First-principles data

4H-SiC:Al (P63mc, [Al] = 1.0×10²¹ cm⁻³, 2.08% of C sites), neutral dopant in a periodic supercell, hexagonal site with 4 Si neighbors, undoped r2SCAN lattice parameters, 3m site symmetry, without SOC | HSE06 on r2SCAN geometries (remark: not checked against measurements; another form is close in energy, and other methods may prefer it; the valence band edge is ill-defined) | computed mean energy of the second-lowest minority-spin impurity band in the gap (above the valence band edge) 1.56 eV | computed bottom of the second-lowest minority-spin impurity band in the gap (above the valence band edge) 1.48 eV | computed top of the second-lowest minority-spin impurity band in the gap (above the valence band edge) 1.64 eV | filling of the second-lowest minority-spin impurity band in the gap 50 % | share on Al of the second-lowest minority-spin impurity band in the gap 21 % | share on Al's neighbors of the second-lowest minority-spin impurity band in the gap 32 %
cyclo[CCH(O)CHCCHCH](ads) on W(110) | optB88-vdW//rev-vdW-DF2 (remark: the same calculation in rev-vdW-DF2 missed its lab check) | formation energy (against H2O(g), CH4(g) and H2(g)) 5.12 eV
am-InGaZnO$_{4}$ with a surface OH concentration of 6.9 per nm², C atom (in C2H6GaO; bonded to 2 H, C and Ga) of the adsorbed product of the step O-GaEt2* + H2O → O-GaEt(OH)* + C2H6 (earlier: GaEt3 binds at O-H and loses Et as C2H6), coverage = 0.86/nm2 | HSE06 ΔSCF on r2SCAN+rVV10 geometries (remark: its lab check passed, but had no case like this; one small patch, and a learned potential made the glass; the surface is metastable, as it has a lower form; the product may have lower forms) | core-level C 1s binding energy (from the vacuum level of the adsorbate-free surface, calibrated to one measured line) 289.51 eV
MoO$_{2}$I$_{2}$ + H → MoO$_{2}$I + HI reaction with all species adsorbed on Mo(110) | harmonic transition-state theory on rev-vdW-DF2 (remark: this method missed its lab check on barriers; a bond is so stretched that an adsorbate may be little more than its pieces; no saddle, and the path may rise further) | log10 of the backward rate constant in s⁻¹ (300 °C, per site at unit coverages) 11.4
gaseous TaCl(OH), name: chloro(hydroxo)tantalum | binary-encounter-Bethe (BEB) theory on Hartree-Fock orbitals with an ωB97M-V threshold (remark: not checked against measurements; Hartree-Fock's electronic state may differ from DFT's; a ground state's spin is unsure) | electron-impact ionization rate coefficient (Maxwellian electrons, kT = 2 eV) 6.9e-16 m³/s | electron-impact ionization rate coefficient (Maxwellian electrons, kT = 3 eV) 4e-15 m³/s | electron-impact ionization rate coefficient (Maxwellian electrons, kT = 5 eV) 2e-14 m³/s | electron-impact ionization rate coefficient (Maxwellian electrons, kT = 10 eV) 8.5e-14 m³/s
the gas-phase reaction Se(NEtMe)2 + H2O → Se(NEtMe)(OH) + HNEtMe | ωB97M(2)//PBE0-D3(BJ) (remark: not checked against measurements) | reaction enthalpy at 298 K 23.8 kJ/mol
interstitial chlorine in amorphous gallium zinc oxide (Ga:Zn = 5:1), at a site hosting a chloride anion at q = -1, Cl coordinated to Ga (2.42 Å) and Zn (2.52 Å), E$_{F}$ = E$_{C}$, ½Cl$_{2}$ reference | HSE06 (relaxed in HSE06) (remark: a learned potential made the glass; not checked against measurements; one site in one model) | formation energy (charge -1) -0.92 eV
(101) face of α-cristobalite (SiO$_{2}$) bearing 4.9 single silanol groups per square nanometer, reaction O-H* + Ru(EtCp)2 → O-Ru(EtCp)* + EtCpH (Ru(EtCp)2 = bis(ethylcyclopentadienyl)ruthenium) at a full inhibitor layer of (dimethylamino)trimethylsilane (bound by SiMe3(NMe2) + H* → SiC3H9* + C2H7N; 2.5 per nm²), 1.63 nm² supercell, gas pressure 10 Pa | transition-state theory on r2SCAN+rVV10 (remark: not checked against measurements; a higher saddle may lie on the way; with estimated vibrations) | Arrhenius activation energy of the reaction from the adsorbed state (250 °C) 3.70 eV | log10 of the prefactor of the reaction from the adsorbed state in s⁻¹ (250 °C) 11.1 | log10 of the rate constant of the reaction from the adsorbed state in s⁻¹ (250 °C) -24.6 | log10 of the reverse rate constant in s⁻¹ (250 °C) 6.3 | log10 of the reaction probability per collision (250 °C) -37.8
F-atom loss on electron ionization of gaseous CF$_{3}$CH=CHF (products: CHFCHCF$_{2}$⁺ + F + 2 e⁻), parent molecule: (E)-1,3,3,3-tetrafluoropropene | r2SCAN-D4//ωB97X-D3(BJ) | thermochemical threshold energy at 0 K 12.35 eV
beta-Ga$_{2}$O$_{3}$, $\mathrm{F_{O}}$-$\mathrm{N_{O}}$, lowest-energy configuration for each charge state | r2SCAN meta-GGA (remark: the supercell may bias an open shell's anisotropy; not checked against measurements) | slope of the formation energy with tensile biaxial strain in the (001) plane (charge +1, Fermi level at the valence band top) -79 meV/% | slope of the formation energy with tensile strain under uniaxial stress along [100] (charge +1, Fermi level at the valence band top) -1 meV/%
diamond cubic Si [Fd-3m], As on Si's site next to interstitial C, in its lowest form at each charge | HSE06 hybrid DFT | lowest principal value of the elastic dipole (positive if it expands the crystal) (charge 0) -4.0 eV | middle principal value of the elastic dipole (positive if it expands the crystal) (charge 0) 4.1 eV | highest principal value of the elastic dipole (positive if it expands the crystal) (charge 0) 15.4 eV
gaseous GaCl2(StBu), name: (tert-butanethiolato)dichlorogallium | binary-encounter-Bethe (BEB) theory on Hartree-Fock orbitals with an ωB97M-V threshold (remark: not checked against measurements) | peak total electron-impact ionization cross section 22.0 Å² | electron energy at the peak of the ionization cross section 73 eV